{"formula": "gas-phase conversion of Al(CH3)3 to Al(CH3)2Br via protonolysis by HBr with release of CH4", "xc": "ωB97M-V//ωB97X-D3(BJ)", "heat of reaction ΔH at 298 K [kJ/mol]": -172.3, "reaction Gibbs free energy (T = 100 °C, p = 1 bar) [kJ/mol]": -170.4, "reaction Gibbs free energy (T = 200 °C, p = 1 bar) [kJ/mol]": -169.9, "reaction Gibbs free energy (T = 300 °C, p = 1 bar) [kJ/mol]": -169.3, "reaction Gibbs free energy (T = 400 °C, p = 1 bar) [kJ/mol]": -168.5}